{"formula": "Pd2AuZn", "sg": "P4/mmm, #123", "xc": "DFT-r2SCAN", "magnetic moment [μB/atom]": 0.0}
{"formula": "Ta3AlC2", "sg": "R3m, #160", "case": "(10-17) slab", "xc": "DFT-r2SCAN", "surface energy [J/m2]": 2.2}
{"formula": "MgTi2C", "sg": "P63/mmc, #194", "xc": "DFT-PBEsol", "bulk modulus [GPa]": 102}
{"formula": "Li12U3WN12", "sg": "Im-3m, #229", "xc": "DFT-r2SCAN", "shear modulus [GPa]": 91, "Young's modulus [GPa]": 229}
{"formula": "FeCo7", "sg": "Fm-3m, #225", "xc": "DFT-PBEsol", "phonon-limited resistivity at 300 K along the best direction [μΩ cm]": 2.46, "mean spin polarisation of a current that phonons alone scatter [%]": 93, "size of the mean spin polarisation of a current that phonons alone scatter [%]": 93, "largest spin polarisation along any direction of a current that phonons alone scatter [%]": 93}
{"formula": "TiSnO3", "sg": "R-3c, #167", "xc": "r²SCAN+rVV10", "density [g/cm³]": 6.02, "cohesive energy [eV/atom]": 5.82}
{"formula": "YGeSbTe4", "sg": "Pnma, #62", "xc": "DFT-r2SCAN", "volume [Å³/atom]": 35}
{"formula": "Mg4Sn3O10", "sg": "P-1", "xc": "DFT-r2SCAN", "magnetic moment [μB/atom]": 0.0}
{"formula": "Ba2Sn", "sg": "Fm-3m", "xc": "DFT-r2SCAN", "calculated band gap [eV]": 0.3}
{"formula": "LiAg6Au", "sg": "P4/mmm, #123", "xc": "DFT-r2SCAN", "volume [Å³/atom]": 17}
{"formula": "Cr2BeSiB2", "sg": "Amm2, #38", "case": "(111) slab, spin polarization neglected", "xc": "DFT-r2SCAN", "surface energy [J/m2]": 2.5}
{"formula": "YNb3O6", "sg": "P-62m, #189", "xc": "DFT-HSE06", "calculated band gap [eV]": 1.9}
{"formula": "LuAuGe", "sg": "F-43m, #216", "xc": "DFT-r2SCAN", "shear modulus [GPa]": 40, "Young's modulus [GPa]": 105}
{"formula": "AgBiP2Se6", "sg": "P312, #149", "xc": "DFT-r2SCAN", "bulk modulus [GPa]": 15}
{"formula": "delafossite CuCoO2", "sg": "R-3m, #166", "case": "spin polarization neglected", "xc": "r²SCAN+U", "calculated least direct gap [eV]": 2.01}
{"formula": "Na2WMoO6", "sg": "Fm-3m, #225", "xc": "DFT-r2SCAN", "density [g/cm³]": 6.03, "energy above competing phases [meV/atom]": 21, "cohesive energy [eV/atom]": 5.53, "states at Fermi level [per eV per atom]": 0.22}